{"compound": "berndtite (SnS₂)", "space_group": "P-3m1, no. 164", "method": "HSE06", "calculated min. direct gap [eV]": 2.677, "expt.": "smallest direct gap = 2.88 eV (CdI2 type, single crystal, forbidden direct transitions, optical absorption)"}